| Formula | Symmetry | System | Functional | Remark | Result |
|---|---|---|---|---|---|
| Pd4CuGaAs | P4/mmm | - | PBEsol+DMFT | - | largest lasting moment of a d shell in the paramagnet 0.020 μB; largest instantaneous moment of a d shell 0.736 μB |
| Sr$_{2}$CoGe$_{2}$O$_{7}$ | P$\bar{4}$2$_{1}$m | neutral cobalt-on-strontium antisite ($\mathrm{Co_{Sr}}$), 48 atoms per supercell | PBEsol+DMFT | - | largest lasting moment of a d shell in the paramagnet 2.930 μB; largest instantaneous moment of a d shell 2.944 μB |
| Fe$_{2}$NiAl$_{3}$ | P4/mmm | - | PBEsol+DMFT | - | largest lasting moment of a d shell in the paramagnet 0.465 μB; largest instantaneous moment of a d shell 1.674 μB |
| ScCrAs$_{2}$ | R$\bar{3}$m | (11$\bar{2}$0) surface plane, 7.5 Å thick | PBEsol+DMFT | - | largest lasting moment of a d shell in the paramagnet 3.727 μB; largest instantaneous moment of a d shell 3.910 μB |
| B1 aluminum nitride | - | aluminum-site chromium ($\mathrm{Cr_{Al}}$), 1-in-27 replacement | PBEsol+DMFT | - | largest lasting moment of a d shell in the paramagnet 2.897 μB; largest instantaneous moment of a d shell 3.084 μB |
| AlB2-type VB2 | P6/mmm | - | PBEsol+DMFT | - | largest lasting moment of a d shell in the paramagnet 0.111 μB; largest instantaneous moment of a d shell 1.762 μB; mass enhancement of the quasiparticles 1.186 |
| MnIn$_{2}$GeO$_{6}$ | R3 | - | PBEsol+DMFT | - | largest lasting moment of a d shell in the paramagnet 4.836 μB; largest instantaneous moment of a d shell 4.853 μB |
| Co$_{7}$P$_{4}$ | P$\bar{6}$m2 | neutral cobalt-on-phosphorus antisite ($\mathrm{Co_{P}}$) (9-fold site), 33 atoms per supercell | PBEsol+DMFT | - | largest lasting moment of a d shell in the paramagnet 1.474 μB; largest instantaneous moment of a d shell 1.869 μB |
| Mo3VS6Se2 | Cm | neutral Mo vacancy (next to 2 S and 4 Se), 24-atom cell | PBEsol+DMFT | - | largest lasting moment of a d shell in the paramagnet 0.235 μB; largest instantaneous moment of a d shell 1.794 μB |
| CaPd$_{2}$GeP | Fmm2 | - | PBEsol+DMFT | - | largest lasting moment of a d shell in the paramagnet 0.013 μB; largest instantaneous moment of a d shell 0.708 μB; mass enhancement of the quasiparticles 1.015 |
| Al$_{2}$VO$_{5}$ | Cmcm | (001) surface plane, 9.6 Å thick | PBEsol+DMFT | - | largest lasting moment of a d shell in the paramagnet 1.008 μB; largest instantaneous moment of a d shell 1.585 μB |
| perovskite gadolinium nickelate | Pnma | (100) surface plane, 5.5 Å thick | PBEsol+DMFT | - | largest lasting moment of a d shell in the paramagnet 0.965 μB; largest instantaneous moment of a d shell 1.351 μB |
| MgSc2MoO6 | R3 | - | PBEsol+DMFT | - | largest lasting moment of a d shell in the paramagnet 1.745 μB; largest instantaneous moment of a d shell 2.116 μB |
| MoFe$_{2}$Al | Fm$\bar{3}$m | - | PBEsol+DMFT | not the ground state | largest lasting moment of a d shell in the paramagnet 0.594 μB; largest instantaneous moment of a d shell 1.782 μB; mass enhancement of the quasiparticles 1.847 |
| VPd3 | Pm-3m | Ti substituting for V, 1 in 8 | PBEsol+DMFT | - | largest lasting moment of a d shell in the paramagnet 1.697 μB; largest instantaneous moment of a d shell 2.408 μB |
| Pt$_{2}$NiAg | R$\bar{3}$m | (11$\bar{2}$0) surface plane, 5.5 Å thick | PBEsol+DMFT | - | largest lasting moment of a d shell in the paramagnet 0.911 μB; largest instantaneous moment of a d shell 1.069 μB |